DFT (r2SCAN) gives a neutral Pd-site vacancy (V_Pd) in La2Pd2Au3 (space group C2/m, No. 12) (28-atom cell) a DOS within ~0.4 eV of EF of 0.483 states/eV per atom.
HISS predicts that Li3NbO4 (space group Pmn21, No. 31) has a calculated Eg^dir of 8.129 eV.
HISS predicts that a (010)-oriented Ca2MgPAs surface (space group Cmc21, No. 36) (7.9 Å film) has a calculated energy band gap of 1.79 eV.
HSE06+D3(BJ) gives an atomically thin sheet of TaSe2 (space group R-3m, No. 166) (2 layers) a DOS within ~0.2 eV of EF of 0.472 states/eV per atom.
hybrid DFT (HSE06) predicts that a (110)-oriented Hf4PdCu surface (space group P4/mmm, No. 123) (11.2 Å film) (remark: doubtful: it includes the strain energy of another functional's geometry) has a surface energy per unit area of 1.93 J m⁻².
MACE-MPA-0 (machine-learned potential) gives TiNb3Al12 (space group Im-3m, No. 229) a transverse sound velocity vt of the polycrystalline aggregate of 3.262 km/s and a Debye temperature (elastic) of 434.2 K.
rev-vdW-DF2 gives Hf3TiS2Se4Te2 (space group Cm, No. 8) a DOS within ~0.4 eV of EF of 0.273 states/eV per atom and a mixing enthalpy with respect to Pm Hf2SSe2Te and Pm Ti2SSe2Te of 15.56 meV/atom.
r2SCAN+rVV10 gives Se substituting for Br (4-fold site) in CsLi2Br3 (space group P-4m2) (1 in 24) a substitution energy of 3.06 eV.
hybrid DFT (HSE06) predicts that a neutral Rh-site vacancy (V_Rh) (site 3 of 3) in La2MnRh4Ge3 (space group P-4m2, No. 115) (30-atom cell) (remark: not the ground state) has a DOS within ~0.4 eV of EF of 0.420 states/eV per atom, a spin polarisation near the Fermi level of -2.12 %, a net spin magnetic moment per cell of 12.55 μB and a highest spin moment of any atom of 4.350 μB.
hybrid DFT (HSE06) predicts that Sb substituting for S (site 5 of 5) in Sr2B2S5 (space group P1) (1 in 20) has an a of 6.047 Å, a unit-cell edge length b of 5.940 Å, a c lattice constant of 7.999 Å, a ⟨dNN⟩ at the dopant site of 2.184 Å and a ΔV/V (per-atom volumes) of 2.993 %.
vdW-DF3-opt1 gives SrCuZn2Ga (space group Imm2, No. 44) a DOS within ~0.2 eV of EF of 0.513 states/eV per atom.
DFT (LDA) predicts that a Pb substitutional on Zr (Pb_Zr) in Zr3N2 (space group R-3c, No. 167) (8.33% Pb) has a DOS within ~0.4 eV of EF of 0.491 states/eV per atom.
DFT (r2SCAN) gives a (100)-oriented PdNiAu6 surface (space group I4/mmm, No. 139) (4.0 Å film) a DOS within ~0.2 eV of EF of 0.491 states/eV per atom and a highest spin moment of any atom of 1.099 μB.
DFT (LDA) gives a (001)-oriented SrAg2Te2 surface (space group C2/c, No. 15) (10.1 Å film) (remark: doubtful: it includes the strain energy of another functional's geometry) a surface energy per unit area of 0.33 J m⁻².
DFT (r2SCAN) gives a neutral Se-on-S antisite (Se_S) in La4IrSe2S (space group P2/m, No. 10) (32-atom cell) a DOS within ~0.4 eV of EF of 0.648 states/eV per atom.
hybrid DFT (HSE06) gives a Sc substitutional on Ca (Sc_Ca) in B1 CaO (6.25% Sc) a calculated largest gap near EF of 5.061 eV and a calculated energy separation between the highest filled and lowest empty states of 0.000 eV. Experimentally, undoped CaO (Fm-3m) has a band gap of 6.9 eV (direct, optical).
DFT (LDA) predicts that the (100) surface of Cd4ZnS4Se (space group Imm2) (8.1 Å film) (remark: doubtful: it includes the strain energy of another functional's geometry) has a surface energy per unit area of 0.50 J m⁻².
r2SCAN+D3(BJ) gives an O substitutional on S (O_S) (next to 1 Nb and 2 Ta) in TaNb2WS8 (space group Pmm2, No. 25) (1 in 16) a DOS within ~0.4 eV of EF of 0.457 states/eV per atom.
hybrid DFT (HSE06) gives InB4N4P (space group R3m, No. 160) a formation energy of -0.14 eV per atom.
PET-OMAD-S (machine-learned potential) gives an atomically thin sheet of Ta3WSe8 (space group Cm, No. 8) (1 layer) (remark: doubtful: it includes the strain energy of another functional's geometry) a formation energy of -0.76 eV per atom.
optB88-vdW predicts that a Cr substitutional on Mn (Cr_Mn) in MgMnRh2 (space group P4/mmm, No. 123) (1 in 8) has a DOS within ~0.4 eV of EF of 0.701 states/eV per atom, a spin polarisation near the Fermi level of -5.10 %, a net spin magnetic moment per cell of 0.814 μB and a highest spin moment of any atom of 3.431 μB.
r2SCAN+D3(BJ)-ATM predicts that a neutral Zn-on-Ca antisite in Ca2MgZn3 (space group P63/mmc) (36-atom cell) has a DOS within ~0.4 eV of EF of 0.486 states/eV per atom.
hybrid DFT (HSE06) predicts that a (010)-oriented Pb3Zn2S5 surface (space group C2/m, No. 12) (4.1 Å film) has a conduction band minimum below the vacuum level of 3.38 eV.
DFT (r2SCAN) predicts that a neutral Ru-on-Ga antisite (Ru_Ga) in RuPtGa2 (space group P4/mmm, No. 123) (32-atom cell) has an average outward movement of the atoms coordinating the defect site of 0.000 Å and a maximum host-atom displacement of 0.103 Å.